DFT results

Formula	Case	Method	Remark	Indium 3d core-level binding energy minus its mean value in the film without defects [eV]
a-InGaZnO₄ (cooling rate 3 K/ps)	In atom (with a share of the trapped electrons; neighbours O at 2.16, 2.30, 2.33 and 2.42 Å; nearest metal Zn at 2.66 Å; 3.46 Å from the defect) at interstitial H (charge -1; as a hydroxyl; nearest metals Zn at 2.3 Å, Zn at 2.6 Å, Zn at 2.6 Å, In at 2.7 Å and Zn at 2.9 Å)	r2SCAN ΔSCF	not checked against measurements; a learned potential made the glass; metals trap two of the electrons, and in HSE06 such forms are almost never as stable as charge +1; includes a lasting rearrangement of the glass; without the cell's charged background, about 0.2 eV higher per unit of positive charge	-0.08